Computed values

Crystal  Symmetry  Case  Theory  Remark  me* [m0]  observed
In2SeS  No. 186  -  LDA  -  0.08  -
cubic perovskite lead metastannate  -  -  RPBE  doubtful: the gap is so narrow that the bands may be inverted  0.18  -
HfZr3O8  Pmm2  +3% biaxial strain in the (001) plane, other dimensions held  vdW-DF-cx  -  0.78  -
tantalum vanadium oxide TaVO5  No. 10  at 10 GPa  PBEsol  doubtful  0.70  -
BiSbS3  No. 5  -  PBE  -  0.54  -
cubic spinel cadmium indate  -  -  PBE  -  0.15  -
high quartz (silica)  -  -  PBE+D3(BJ)  -  0.53  SiO2 (amorphous): electron mass 0.5 m_e (film, tunnelling effective mass, thermally grown thin oxide, Fowler-Nordheim tunnelling)
LiNbO2  P63/mmc  -  PBE  doubtful  1.72  -
TiSi3O8  C2  -  PBE  -  4.68  -
hieratite (potassium fluorosilicate)  -  +1.6% uniaxial strain along [001], other dimensions held  PBE  -  0.58  -
LaPbAlTiO6  No. 131  -  r2SCAN  doubtful  1.47  -
B2PN  P-4m2  -  r2SCAN  -  0.30  -
Al5GaAs4Sb2  No. 1  +2% biaxial strain in the (100) plane, other dimensions held  LDA  -  0.05  -
calcium titanium tin oxide Ca2TiSnO6  No. 123  at 6 GPa  PBEsol  -  0.62  -
gallium niobate  No. 65  -  mBJ  -  0.90  -
MgGeTi2O6  No. 146  +1.5% biaxial strain in the (11-20) plane  PBEsol  doubtful  1.87  -
strontium calcium titanium oxide SrCaTi2O6  No. 65  -  r2SCAN+D3(BJ)-ATM  -  0.61  -
scandium niobate  No. 115  on the lattice of YNbO4  mBJ  doubtful  0.87  -
Sr3Hf2ZrO9  P4/mmm  -  optB88-vdW  -  0.51  -
GeSi7C8  No. 160  -1% uniaxial strain along [0001]  GFN1-xTB (tight binding)  -  0.61  -
Cs2PbO3  Cmc21  -  PBEsol+D3  -  0.45  -
potassium platinum carbide K2PtC2  No. 164  +2% biaxial strain in the (0001) plane  GLLB-SC  doubtful: the differences between the cells may be largely numerical noise or rounding  0.36  -
tetragonal bismuth oxide bromide  No. 129  +0.8% biaxial strain in the (001) plane  LDA  -  0.41  -
lithium tantalum niobium oxide Li2TaNbO6  No. 5  -  rSCAN  -  1.81  -